With r2SCAN + SOC, we obtain for CsNaSiH6 (P312, #149) a SOC-induced valence-band spin splitting of 1 meV and a SOC-induced conduction-band spin splitting of 0.00 meV.
With r2SCAN + SOC, we obtain for bismuth zinc zirconium oxide (Bi2ZnZrO6) (R3, #146) a SOC-induced valence-band spin splitting of 7 meV, a SOC-induced conduction-band spin splitting of 240 meV and a spin-splitting parameter α of the conduction band of 1.0 eV Å.
With r2SCAN + SOC, we obtain for calcium titanium nitride (Ca5Ti2N6) (P-1, #2) a SOC-induced valence-band spin splitting of 0.00 meV, a spin-splitting parameter α of the valence band of 0.00 eV Å, a SOC-induced conduction-band spin splitting of 0.00 meV and a spin-splitting parameter α of the conduction band of 0.00 eV Å.
Calculations on C12H16K2N12O16Zn (C2/m, #12) with r2SCAN + SOC yield a SOC-induced valence-band spin splitting of 0.00 meV, a spin-splitting parameter α of the valence band of 0.00 eV Å, a SOC-induced conduction-band spin splitting of 0.00 meV and a spin-splitting parameter α of the conduction band of 0.00 eV Å.
With r2SCAN + SOC, we obtain for sodium gallium protactinium bromide (NaGa2PaBr8) (P2/m, #10) a SOC-induced valence-band spin splitting of 0.00 meV, a spin-splitting parameter α of the valence band of 0.00 eV Å, a SOC-induced conduction-band spin splitting of 0.00 meV and a spin-splitting parameter α of the conduction band of 0.00 eV Å.
With r2SCAN + SOC, we obtain for Ca3(SeO4)(TeO3)2 (P21) a SOC-induced valence-band spin splitting of 0.00 meV and a SOC-induced conduction-band spin splitting of 7 meV.
With r2SCAN + SOC, we obtain for orthorhombic Ru2Si3 a SOC-induced valence-band spin splitting of 0.00 meV, a spin-splitting parameter α of the valence band of 0.00 eV Å, a SOC-induced conduction-band spin splitting of 0.00 meV and a spin-splitting parameter α of the conduction band of 0.00 eV Å.
Calculations on C14H12Br2O2 (P-1, #2) with r2SCAN + SOC yield a SOC-induced valence-band spin splitting of 0.00 meV, a spin-splitting parameter α of the valence band of 0.00 eV Å, a SOC-induced conduction-band spin splitting of 0.00 meV and a spin-splitting parameter α of the conduction band of 0.00 eV Å.
With r2SCAN + SOC, we obtain for SnC2O4 (C2/c, #15) a SOC-induced valence-band spin splitting of 0.00 meV, a spin-splitting parameter α of the valence band of 0.00 eV Å, a SOC-induced conduction-band spin splitting of 0.00 meV and a spin-splitting parameter α of the conduction band of 0.00 eV Å.
Calculations on C15H15N3O5Zn (P-1, #2) with r2SCAN + SOC yield a SOC-induced valence-band spin splitting of 0.00 meV, a spin-splitting parameter α of the valence band of 0.00 eV Å, a SOC-induced conduction-band spin splitting of 0.00 meV and a spin-splitting parameter α of the conduction band of 0.00 eV Å.
Calculations on C12H14O7 (P21, #4) with r2SCAN + SOC yield a SOC-induced valence-band spin splitting of 0.00 meV and a SOC-induced conduction-band spin splitting of 0.00 meV.
With r2SCAN + SOC, we obtain for potassium sodium indium chloride (K2NaInCl4) (P2/m, #10) a SOC-induced valence-band spin splitting of 0.00 meV, a spin-splitting parameter α of the valence band of 0.00 eV Å, a SOC-induced conduction-band spin splitting of 0.00 meV and a spin-splitting parameter α of the conduction band of 0.00 eV Å.